Task: estimate the ωB97M-V/SMD//B3LYP-D4 result for the fifth transition state in the aqueous cleavage of the Si-O bond of Si(NH2)2(OH)-OSiH3 (a cluster model of silicon oxynitride) by HF with HCl (3 further explicit waters, etchant at 1 mol/L, its parts already together, associative path; at this point: H transfer).
Answer: Si–O(leaving group) Wiberg bond index 0.55, IAO-derived charge of the silicon center 1.84 e and partial charge on the leaving oxygen from intrinsic atomic orbital analysis -1.01 e

Q: What does ωB97M-V/SMD//B3LYP-D4 give for the second transition state in the aqueous cleavage of the Si-O bond of SiH3-OH by water (3 further explicit waters, in pure water, associative path; at this point: Si-O breaks and 2 H transfers)?
A: The Si–O(leaving group) Wiberg bond index is 0.47, the IAO-derived charge of the silicon center is 1.02 e and the partial charge on the leaving oxygen from intrinsic atomic orbital analysis is -0.91 e.

Q: What does ωB97M-V/SMD//B3LYP-D4 give for the second transition state in the aqueous cleavage of the Si-O bond of Si(OH)F2-OSi(OH)3 (a cluster model of SiO2) by F⁻ with NH4⁺ (3 further explicit waters, etchant at 1 mol/L, its parts already together, associative path; at this point: Si-O forms)?
A: The Si–O(leaving group) Wiberg bond index is 0.63, the IAO-derived charge of the silicon center is 1.97 e, the partial charge on the leaving oxygen from intrinsic atomic orbital analysis is -1.04 e and the WBI of the forming Si–O bond is 0.12.

Q: What does ωB97M-V/SMD//B3LYP-D4 give for the first transition state in the aqueous cleavage of the Si-O bond of Si(OH)3-OH by H3PO4 (6 further explicit waters, etchant at 1 mol/L, associative path; at this point: Si-O forms)?
A: The Si–O(leaving group) Wiberg bond index is 0.68, the IAO-derived charge of the silicon center is 1.89 e, the partial charge on the leaving oxygen from intrinsic atomic orbital analysis is -0.88 e and the WBI of the forming Si–O bond is 0.26.

Q: What does ωB97M-V/SMD//B3LYP-D4 give for the first intermediate in the aqueous cleavage of the Si-O bond of SiF3-OAl(OH)3⁻ (a cluster model of a silicate of Al) by water (3 further explicit waters, in pure water, associative path; at this point: adduct)?
A: The Si–O(leaving group) Wiberg bond index is 0.81, the IAO-derived charge of the silicon center is 2.02 e and the partial charge on the leaving oxygen from intrinsic atomic orbital analysis is -1.08 e.

Task: estimate the ωB97M-V/SMD//B3LYP-D4 result for the intermediate in the aqueous cleavage of the Si-O bond of Si(OH)3-OC(O)CH3 (a cluster model of deposited SiO2) by acid hydrolysis with H3O⁺ (3 further explicit waters, etchant at 1 mol/L, associative path; at this point: adduct).
Answer: Si–O(leaving group) Wiberg bond index 0.38, IAO-derived charge of the silicon center 1.90 e and partial charge on the leaving oxygen from intrinsic atomic orbital analysis -0.57 e

Task: estimate the ωB97M-V/SMD//B3LYP-D4 result for the first transition state in the aqueous cleavage of the Si-O bond of Si(OSiH3)2(O⁻)-OSiH3 (a cluster model of SiO2 in an alkali) by HF2⁻ (3 further explicit waters, etchant at 1 mol/L, associative path; at this point: Si-F forms) (remark: continuum solvation is poor at so high a charge).
Answer: Si–O(leaving group) Wiberg bond index 0.71, IAO-derived charge of the silicon center 1.89 e, partial charge on the leaving oxygen from intrinsic atomic orbital analysis -1.01 e and WBI of the forming Si–F bond 0.22

Task: estimate the ωB97M-V/SMD//B3LYP-D4 result for the third intermediate in the aqueous cleavage of the Si-O bond of Si(OSiH3)2(O⁻)-OSiH3 (a cluster model of SiO2 in an alkali) by acid hydrolysis with H3O⁺ (3 further explicit waters, etchant at 1 mol/L, associative path; at this point: adduct).
Answer: Si–O(leaving group) Wiberg bond index 0.32, IAO-derived charge of the silicon center 1.88 e and partial charge on the leaving oxygen from intrinsic atomic orbital analysis -0.85 e

Task: estimate the ωB97M-V/SMD//B3LYP-D4 result for the first transition state in the aqueous cleavage of the Si-O bond of SiF3-OSiH3 (a cluster model of SiO2) by HF2⁻ (4 further explicit waters, etchant at 1 mol/L, associative path; at this point: Si-F forms and H transfer).
Answer: Si–O(leaving group) Wiberg bond index 0.78, IAO-derived charge of the silicon center 2.09 e, partial charge on the leaving oxygen from intrinsic atomic orbital analysis -1.02 e and WBI of the forming Si–F bond 0.15

Task: estimate the ωB97M-V/SMD//B3LYP-D4 result for the second transition state in the aqueous cleavage of the Si-O bond of Si(OH)F2-OH by H2F3⁻ (3 further explicit waters, etchant at 1 mol/L, associative path; at this point: H transfer).
Answer: Si–O(leaving group) Wiberg bond index 0.61, IAO-derived charge of the silicon center 2.01 e and partial charge on the leaving oxygen from intrinsic atomic orbital analysis -0.80 e

Task: estimate the ωB97M-V/SMD//B3LYP-D4 result for the second transition state in the aqueous cleavage of the Si-O bond of SiF3-OSiF3 (a cluster model of SiO2) by water (helped by H3PO4) (3 further explicit waters, etchant at 1 mol/L, associative path; at this point: 2 H transfers).
Answer: Si–O(leaving group) Wiberg bond index 0.61, IAO-derived charge of the silicon center 2.04 e and partial charge on the leaving oxygen from intrinsic atomic orbital analysis -1.02 e

Task: estimate the ωB97M-V/SMD//B3LYP-D4 result for the first transition state in the aqueous cleavage of the Si-O bond of Si(OH)3-OC(O)CH3 (a cluster model of deposited SiO2) by HF2⁻ (3 further explicit waters, etchant at 1 mol/L, associative path; at this point: Si-F forms and H transfer).
Answer: Si–O(leaving group) Wiberg bond index 0.52, IAO-derived charge of the silicon center 1.89 e, partial charge on the leaving oxygen from intrinsic atomic orbital analysis -0.68 e and WBI of the forming Si–F bond 0.24

Q: What does ωB97M-V/SMD//B3LYP-D4 give for the third intermediate in the aqueous cleavage of the Si-O bond of SiF3-OSiH3 (a cluster model of SiO2) by acetic acid (3 further explicit waters, etchant at 1 mol/L, associative path; at this point: adduct)?
A: The Si–O(leaving group) Wiberg bond index is 0.39, the IAO-derived charge of the silicon center is 1.95 e and the partial charge on the leaving oxygen from intrinsic atomic orbital analysis is -0.84 e.

Q: What does ωB97M-V/SMD//B3LYP-D4 give for intermediate 3 for the water-mediated scission of the Si–O bond in Si(OH)2F–OSi(OH)3 (model cluster for SiO2) in aqueous solution (4 further explicit waters, in pure water, associative path; at this point: adduct)?
A: The Si–O(leaving group) Wiberg bond index is 0.38, the IAO-derived charge of the silicon center is 1.93 e and the partial charge on the leaving oxygen from intrinsic atomic orbital analysis is -0.86 e.

Task: estimate the ωB97M-V/SMD//B3LYP-D4 result for the 1st intermediate of Si-O cleavage by aq. OH⁻ (Si(OH)2F-OSiH3, cluster model for SiO2) (6 further explicit waters, etchant at 1 mol/L, associative path; at this point: adduct).
Answer: Si–O(leaving group) Wiberg bond index 0.65, IAO-derived charge of the silicon center 1.87 e and partial charge on the leaving oxygen from intrinsic atomic orbital analysis -1.03 e